Calculated properties

DFT-PBEsol gives Ba_Sr in SrIrIn2 (Cmcm, #63) (site fraction 1/8) a substitution energy of 0.15 eV.
r2SCAN+rVV10 predicts that Sb_P in GaAl5PAs5 (Pmm2, #25) (site fraction 1/4) has a substitution energy of 0.98 eV.
DFT-r2SCAN gives Si_O (4-fold site) in antiferrodistortive SrTiO3 (site fraction 1/24) a substitution energy of 10.88 eV.
r2SCAN+rVV10 predicts that Si_Co in CsCl-type TiCo (site fraction 1/16) (remark: doubtful: it includes the strain energy of another functional's geometry) has a substitution energy of -0.35 eV.
DFT-r2SCAN gives Sb substituting for Te in Hg3Se2Te (Pmm2) (1 in 4) a substitution energy of 1.00 eV.
r2SCAN+rVV10 predicts that F_Cl in La3Ga4Cl (I4/mcm, #140) (site fraction 1/4) has a substitution energy of -1.41 eV.
DFT-PBEsol gives Re_Mn (site 2 of 3) in TaMn5Al4 (P4/mmm, #123) (site fraction 1/20) a substitution energy of 0.30 eV.
DFT-HSE06 gives S_Se (6-fold site) in CsCuZrSe3 (Cmcm, #63) (site fraction 1/18) (remark: doubtful: it includes the strain energy of another functional's geometry) a substitution energy of -0.23 eV.
rev-vdW-DF2 predicts that Sb_Ge in Y8CGe3Te4 (R-3m, #166) (site fraction 1/6) (remark: doubtful: it includes the strain energy of another functional's geometry) has a substitution energy of -0.49 eV.
MS-PBEl gives Ga_Cu in Rb2CuCl2Br2 (P2_1/c, #14) (site fraction 1/4) (remark: doubtful: it includes the strain energy of another functional's geometry) a substitution energy of -2.87 eV.
BEEF-vdW predicts that C_N in HfMoN (P4/nmm, #129) (site fraction 1/8) (remark: doubtful: it includes the strain energy of another functional's geometry) has a substitution energy of 1.56 eV.
r2SCAN+rVV10 gives Rh_Co in CoPdP (P4/nmm, #129) (site fraction 1/8) a substitution energy of -0.13 eV.
rMS-RPBEl gives Cr_W in TaWMoP3 (R3, #146) (site fraction 1/4) (remark: doubtful: it includes the strain energy of another functional's geometry) a substitution energy of 0.32 eV.
r2SCAN+rVV10 gives Pb_In (next to 1 As and 3 P) in In2Ga4PAs5 (P3m1, #156) (site fraction 1/8) a substitution energy of 1.64 eV.
PET-OMat-S (machine-learned potential) gives Ta_Co in D019 MoCo3 (site fraction 1/18) a substitution energy of 1.05 eV.
r2SCAN+SOC gives Ag_Ti in FeB-type TiSi (Pnma, #62) (site fraction 1/16) (remark: doubtful: it includes the strain energy of another functional's geometry) a substitution energy of 3.53 eV.